## Si(100)-(2×1), with one H on each dimer atom, etch step (*Ge)2(*GeH)SiF + HF(g) + H2O(g) → (*Ge)(*GeH)SiF2 + *GeH + H2O(g) (HF breaking the Si-Ge back bond, with H2O as the proton's relay; Ge in place of three of the site's Si neighbours), 1.18 nm² cell
r²SCAN+rVV10 results
remark: the saddle covers only a later part of the step
zero-point correction to the activation barrier from the adsorbed state: -0.11 eV
difference in zero-point vibrational energy between the transition state and the separated reactants: 0.08 eV